Calculated properties

Rb2InBiCl6 (R3) was studied in DFT-r2SCAN, where its calculated bandgap equals 2.33 eV.